Simulation summary

B3LYP-D4/C-PCM predicts that the intermediate in the aqueous cleavage of the Si-O bond of Si(OH)-O at a corner of the cube Si8O12, whose other corners bear H (a cluster model of SiO2) by F⁻ (3 further explicit waters, etchant at 1 mol/L, associative path; at this point: adduct) has a distance between the central Si and the leaving O of 1.660 Å, a Si–F bond distance (new bond) of 1.928 Å and an angle between the newly formed bond and the leaving-group bond of 84 deg.
PBE0-D3(BJ) on r2SCAN+rVV10 geometries gives one Xe atom in P2O5-SiO2 glass with an atomic ratio Si:P of 8:1 (model composition Si32P4O74) (remark: not checked against measurements; the glass is a bond-switching model; in some cells counted from a lower form of the glass) an energy of solution at the energetically preferred site (w.r.t. the free gas, negative means bound, median of 5 model cells) of -0.19 eV.
transition-state theory on r2SCAN+rVV10 gives the reaction Mo(NtBu)2(NMe2)2 → Mo(NtBu)2(NMe2)* + NMe2* (Mo(NtBu)2(NMe2)2 = bis(tert-butylimido)bis(dimethylamido)molybdenum) at a full inhibitor layer of pyridine (bound by pyridine → C5H4N* + ½ H2; 4.5 per nm²), less one molecule per cell, on clean (100)-oriented TiN surface (1.78 nm² cell, gas at 10 Pa) (remark: not checked against measurements; from a constrained structure, not a true saddle; with estimated vibrations) an Arrhenius activation energy of the reaction from the adsorbed state at 250 °C of 1.22 eV, a log10 of the attempt frequency for reaction from the adsorbed state in s⁻¹ at 250 °C of 8.6, a log10 of the rate constant from the adsorbed state in s⁻¹ at 250 °C of -3.2 and a log₁₀ of the forward reaction rate per surface site (s⁻¹) at 250 °C, back reaction ignored of -12.8.
r2SCAN with HSE06 band edges gives C on O's site in wurtzite ZnO in P63mc (in the growth that favours it most, with chemical potentials relative to the elements of 0 eV for C and -3.28 eV for O) (remark: an unsure finite-size correction; not checked against measurements) a formation energy (charge +4, Fermi level at VBM) of 0.18 eV and a formation energy (charge +3, Fermi level at VBM) of 0.60 eV.
HSE06-D3(BJ)//r2SCAN+rVV10 predicts that the ligand transfer F* + HCOOH → HCOO* + HF, which hands HCOO to the added Al atom (originally bonded to 5 F) on α-AlF3(01-12) with one added AlF3 unit (1.92 nm² cell) (remark: r2SCAN+rVV10 missed its lab check on barriers; a higher saddle may lie on the way; a lower path may exist; the barrier may be largely the molecule's release from another site) has an intrinsic activation energy (relative to the adsorbed reactant) of 2.12 eV, a relative energy of the transition state, with the separated reactants as zero of 0.12 eV and an energy barrier of the back reaction from the adsorbed products of 1.01 eV.
r2SCAN with a full core hole gives an O atom (of a hydroxyl; neighbours In at 2.22 Å (which has 6 O), In at 2.29 Å (6 O), In at 2.36 Å (7 O); H at 0.971 Å; 0.97 Å from the defect) at interstitial H (charge +1; as a hydroxyl; nearest metals In at 2.7 Å, Ga at 2.7 Å, In at 2.8 Å, In at 2.8 Å and Ga at 3.2 Å) in amorphous InGaZnO_x (In/Ga/Zn molar ratio 4/2/3) (1 eV broadening, energy scale calibrated to ZnO's measured peak) (remark: not checked against measurements; a learned potential made the glass) an O K-edge XAS peak cross-section (1st of 2 peaks) of 1.85 Mb and a σ_abs at O K-edge peak 2 of 2 of 0.86 Mb.
ωB97M-V/C-PCM//B3LYP-D4 gives the aqueous cleavage of the Si-O bond of Si(OH)-O at a corner of the cube Si8O12, whose other corners bear H (a cluster model of SiO2) by HF2⁻ (3 further explicit waters, etchant at 1 mol/L, associative path) (remark: this method missed its lab check; in ωB97M-V/SMD it lies below a neighboring minimum, so is no barrier from that side) a ΔG‡(TS1) vs. separated reactants (Si–F formation, 25 °C) of 13.3 kJ/mol.
ωB97M-V//PBE0-D3(BJ) predicts that the gas-phase reaction InMe(NMe2)2 → InMe(NMe2) + NMe2 (remark: not checked against measurements) has a bond dissociation enthalpy, ΔH_298 of 243.9 kJ/mol, a free energy change ΔG for the reaction at 298 K, 1 bar of 191 kJ/mol, a free energy change ΔG for the reaction at 500 K, 1 bar of 153 kJ/mol and a free energy change ΔG for the reaction at 700 K, 1 bar of 115 kJ/mol.
LDA predicts that cerium-alloyed rutile TiO2 containing 1 Ce in place of Ti per 8 formula units (stress-free, space group P1, the ideal rutile cell's axes a ≤ b, single domain at 0 K and fixed strain) (remark: the same calculation in r2SCAN+rVV10 missed its lab check; a very soft mode makes the permittivity uncertain along one axis; functionals disagree on how polar it is; the cell is polar, so this may be a frozen ferroelectric's response; undoped rutile TiO2 comes out much too soft) has a smallest principal static dielectric constant ε_s,min of 88.1, an intermediate principal static relative permittivity of 119 and a static dielectric constant κ along the highest-permittivity principal axis of 450.
one-shot HSE06 on r2SCAN+rVV10 orbitals and geometries predicts that a free-standing (010) film of 6 cation layers cut from polar orthorhombic (Pca21) HfO2 (polar axis c, with 3 H2O taken up on each face per 26 Å² cell) (remark: not checked against measurements) has a relative energy (references: bulk monoclinic P21/c and free H2O, 0 K) of -19.2 meV per cation and a bulk energy difference ΔE, parent phase minus monoclinic (P21/c) phase of 71.9 meV per cation.
r2SCAN+rVV10 predicts that the Al(111)/w-Al0.67Sc0.33N(0001)/Al(111) capacitor in short circuit (16 cation planes thick, ordered alloy with zigzag chains of the rarer cation, fcc Al strained to fit the film, abrupt single-domain model, planes counted from the interface that the polarization points away from) (remark: not checked against measurements; an electrode reconstructed) has a mean QTAIM charge of the cations in cation plane 7 of 2.23 e, a mean QTAIM charge of the cations in cation plane 8 of 2.23 e, a mean QTAIM charge of the cations in cation plane 9 of 2.23 e, a mean QTAIM charge of the cations in cation plane 10 of 2.23 e, a mean QTAIM charge of the cations in cation plane 11 of 2.23 e and a mean QTAIM charge of the cations in cation plane 12 of 2.23 e.
CCSD(T)//ωB97X-D3(BJ) gives the gas-phase dissociative ionization e⁻ + TiEtCl → TiCl⁺ + C2H5 + 2 e⁻ (remark: not checked against measurements) an E_th (thermochemical, 0 K) of 9.70 eV.
r2SCAN+rVV10 gives the reaction Mg-O + HF → Mg-F + H-O of one molecule with one Mg-O bond in amorphous phase of MgSiO3 (at one 3.05 Å bond picked as typical, with the attacked Mg bonded to 5 O, and the leaving O to 2 Si at angles of 77° and 149° to the bond, at the transition state) (remark: a learned potential made the glass; other bonds change too; the attacked bond doesn't fully break) an atoms-in-molecules (AIM) charge on the Mg undergoing attack of 1.71 e, an AIM charge on the departing oxygen atom of -1.54 e, an atoms-in-molecules (AIM) net charge of the molecule's fluorine of -0.87 e and an AIM charge on the hydrogen atom being transferred of 0.70 e.
ωB97X-D3(BJ) gives gaseous Hf(NHMe)(OMe)3⁺ (doublet, cation of: trimethoxo(methylamido)hafnium) a Hf-N internuclear distance of 2.267 Å, a distance from central Hf to ligand O of 1.897 Å, a min ∠N-Hf-O of 102 deg, a widest N–Hf–O angle of 104 deg, a smallest O–Hf–O bond angle of 114 deg and a largest O–Hf–O bond angle of 116 deg.
ωB97M-V//ωB97X-D3(BJ) gives the process e⁻ + GaBr3(C2H4) → GaBr3⁻ + C2H4 (DEA, gas phase) (remark: not checked against measurements) an E_th (thermochemical, 0 K) of -1.63 eV.
HSE06 on r2SCAN geometries predicts that a Zn atom (bonded to 4 O; to 5 O without the defect; 3.58 Å from the defect) at interstitial H (charge +1; as a hydroxyl; nearest metals Ga at 2.5 Å, In at 2.7 Å, In at 2.7 Å, In at 2.8 Å and Zn at 3.1 Å) in amorphous InGaZnO4 of low density (5.53 g/cm³) (remark: such values missed their lab check; a learned potential made the glass) has a ⁶⁷Zn quadrupole coupling constant (C_Q) of -19.4 MHz.
ωB97M-V//ωB97X-D3(BJ) gives the gas-phase ion-pair formation e⁻ + NiH(dmap) → Ni(dmap)⁺ + H⁻ + e⁻ (dmap: 1-dimethylamino-2-propoxo) (remark: not checked against measurements) an E_th (thermochemical, 0 K) of 8.49 eV.
r2SCAN+rVV10 predicts that the coincidence interface of C54 TiSi2(001) with Ti-terminated TiN(111) (matched at 7:19 surface cells, rotated by 4.2°, TiN strained by -3.1% and -3.6%, with a the shortest axis and c the longest) (remark: the same calculation in r2SCAN missed its lab check; an idealized interface; the partner is strained, as a thick film wouldn't be; the interface was relaxed in a higher electronic state) has an adhesion work of 4.44 J/m^2.
HSE06-D3(BJ)//r2SCAN+rVV10 predicts that Mo(CO)6 adsorbed on a full inhibitor layer of butyl(dimethylamino)dimethylsilane (bound by SiMe2(nBu)(NMe2) + H* → SiC6H15* + C2H7N; 2.7 per nm²), less one molecule per cell, on amorphous Al2O3 with 7.2 OH per nm² (1.11 nm² cell) (remark: not checked against measurements; one patch of a glass that a learned potential made; the reference layer relaxed to a lower form; the slab has a lower form) has a molecular adsorption energy (negative if bound) of -0.54 eV.
harmonic transition-state theory on RPBE//rev-vdW-DF2 gives surface decomposition of AlClF* to AlF* + Cl* on the Al termination of Al3Ta(110) a log10 k_f(200 °C) in s⁻¹ of 3.8, a log10 k_f(300 °C) in s⁻¹ of 5.3, a log10 k_f(400 °C) in s⁻¹ of 6.3 and a log10 of the reverse rate coefficient in s⁻¹ per surface site at 300 °C, for unit coverages of the reacting species of 8.2.
r2SCAN+rVV10 predicts that wurtzite-type GaN with boron substituted on 4.17% of the cation sites ((0001) film at +3% biaxial strain, one quasi-random Ga46B2N48 cell) has a mean Bader net atomic charge on gallium of 1.65 e, a mean Bader net atomic charge on boron of 2.17 e and a mean Bader net atomic charge on nitrogen of -1.67 e.
r2SCAN+rVV10 predicts that the reaction Si-O + H2O → Si-OH + H-O of one molecule with one Si-O bond in amorphous phase of Al2SiO5 (at one 1.66 Å bond picked as typical, with the attacked Si bonded to 4 O, and the leaving O to 1 Si and 2 Al at angles of 106° and 116° to the bond, with the molecule beside it, before it reacts) (remark: a learned potential made the glass; other bonds change too) has an atoms-in-molecules (AIM) charge on the Si undergoing attack of 3.23 e, an AIM charge on the departing oxygen atom of -1.67 e, an atoms-in-molecules (AIM) net charge of the molecule's oxygen of -1.40 e and an AIM charge on the hydrogen atom being transferred of 0.67 e.
LDA on r2SCAN+rVV10 geometries gives tetragonal (P4mm) BaTiO3(001) sandwiched between SrO-terminated SrRuO3(001) electrodes under short-circuit conditions (17 cation planes thick, ending in TiO2, cubic perovskite SrRuO3 strained to fit the film, abrupt single-domain model, with Zr in place of all the outermost cations at its top interface, polarized away from the top interface) (remark: the same calculation in HSE06 missed its lab check; a band edge is near the Fermi level in r2SCAN+rVV10, so carriers may spill into the film) an electron barrier height for polarization directed away from the interface of 0.58 eV, an electron Schottky barrier height with polarization pointing toward the interface of 0.05 eV, a φ_Bp at the interface where P points from the electrode into the film of 1.19 eV and a hole SBH at the interface on the head side of the polarization vector of 1.72 eV.
PBE0-D3(BJ) gives the gas-phase reaction B(NEt2)3 + H2S → B(NEt2)2(SH) + HNEt2 an imaginary frequency of the transition state (absolute value) of 108 cm^-1, a d(S-H) of the breaking bond in the transition state of 2.199 Å, a d(B-N) of the breaking bond in the transition state of 1.599 Å, an internuclear distance of the partially formed N-H bond in the activated complex of 1.046 Å and an internuclear distance of the partially formed B-S bond in the activated complex of 2.723 Å.